At the DFT-r2SCAN level, Cu5Ga2Zn5 in #166 shows a mean atoms-in-molecules (AIM) charge on Cu of -0.20 e, a mean atoms-in-molecules (AIM) charge on Zn of 0.21 e and a mean atoms-in-molecules (AIM) charge on Ga of -0.02 e.
At the DFT-r2SCAN level, IrTaV2 in #131 shows a mean atoms-in-molecules (AIM) charge on Ta of 0.78 e, a mean atoms-in-molecules (AIM) charge on V of 0.80 e and a mean atoms-in-molecules (AIM) charge on Ir of -2.38 e.
At the DFT-r2SCAN level, BaNiO3-type barium titanium trisulfide shows a mean atoms-in-molecules (AIM) charge on Ba of 1.57 e, a mean atoms-in-molecules (AIM) charge on Ti of 1.85 e and a mean atoms-in-molecules (AIM) charge on S of -1.14 e.
According to DFT-r2SCAN, AgMgY4Zn2 in #166 has a mean atoms-in-molecules (AIM) charge on Y of 1.41 e, a mean atoms-in-molecules (AIM) charge on Mg of 0.21 e, a mean atoms-in-molecules (AIM) charge on Ag of -1.82 e and a mean atoms-in-molecules (AIM) charge on Zn of -2.02 e.
According to DFT-r2SCAN, Zr2Fe3Ga4 in Fmmm has a mean atoms-in-molecules (AIM) charge on Zr of 1.40 e, a mean atoms-in-molecules (AIM) charge on Fe of -0.38 e and a mean atoms-in-molecules (AIM) charge on Ga of -0.42 e.
At the DFT-r2SCAN level, Nb3O10Sr2Tl in #123 shows a mean atoms-in-molecules (AIM) charge on Tl of 0.85 e, a mean atoms-in-molecules (AIM) charge on Sr of 1.64 e, a mean atoms-in-molecules (AIM) charge on Nb of 2.84 e and a mean atoms-in-molecules (AIM) charge on O of -1.27 e.
According to r²SCAN+rVV10, Br5Cs4In in #79 has a mean atoms-in-molecules (AIM) charge on Cs of 0.83 e, a mean atoms-in-molecules (AIM) charge on In of 0.67 e and a mean atoms-in-molecules (AIM) charge on Br of -0.80 e.
At the DFT-r2SCAN level, AgCaGeY in #216 shows a mean atoms-in-molecules (AIM) charge on Ca of 1.33 e, a mean atoms-in-molecules (AIM) charge on Y of 1.60 e, a mean atoms-in-molecules (AIM) charge on Ag of -1.17 e and a mean atoms-in-molecules (AIM) charge on Ge of -1.76 e.
According to r²SCAN+rVV10, I6ScTh in #162 has a mean atoms-in-molecules (AIM) charge on Sc of 1.57 e, a mean atoms-in-molecules (AIM) charge on Th of 2.10 e and a mean atoms-in-molecules (AIM) charge on I of -0.61 e.
At the DFT-r2SCAN level, Ti5TaNb6 in Cmmm shows a mean atoms-in-molecules (AIM) charge on Ti of 0.78 e, a mean atoms-in-molecules (AIM) charge on Ta of -0.52 e and a mean atoms-in-molecules (AIM) charge on Nb of -0.56 e.
According to DFT-r2SCAN, Ca2O6ScTc in #14 has a mean atoms-in-molecules (AIM) charge on Ca of 1.60 e, a mean atoms-in-molecules (AIM) charge on Sc of 2.08 e, a mean atoms-in-molecules (AIM) charge on Tc of 2.34 e and a mean atoms-in-molecules (AIM) charge on O of -1.27 e.
At the DFT-r2SCAN level, Ac3Al5O14Sn in #150 shows a mean atoms-in-molecules (AIM) charge on Al of 2.56 e, a mean atoms-in-molecules (AIM) charge on Ac of 2.35 e, a mean atoms-in-molecules (AIM) charge on Sn of 2.58 e and a mean atoms-in-molecules (AIM) charge on O of -1.60 e.
At the r²SCAN+rVV10 level, KPbMgCl6 in P-31c shows a mean atoms-in-molecules (AIM) charge on K of 0.87 e, a mean atoms-in-molecules (AIM) charge on Pb of 1.50 e, a mean atoms-in-molecules (AIM) charge on Mg of 1.74 e and a mean atoms-in-molecules (AIM) charge on Cl of -0.69 e.
At the r²SCAN+rVV10 level, LaSr4Te8Y3 in #166 shows a mean atoms-in-molecules (AIM) charge on Sr of 1.41 e, a mean atoms-in-molecules (AIM) charge on La of 1.53 e, a mean atoms-in-molecules (AIM) charge on Y of 1.71 e and a mean atoms-in-molecules (AIM) charge on Te of -1.54 e.
At the DFT-r2SCAN level, CuNi4Si in #12 shows a mean atoms-in-molecules (AIM) charge on Ni of -0.16 e, a mean atoms-in-molecules (AIM) charge on Cu of 0.06 e and a mean atoms-in-molecules (AIM) charge on Si of 0.57 e.
At the DFT-r2SCAN level, CTaTi in #12 shows a mean atoms-in-molecules (AIM) charge on Ti of 1.37 e, a mean atoms-in-molecules (AIM) charge on Ta of 0.64 e and a mean atoms-in-molecules (AIM) charge on C of -2.01 e.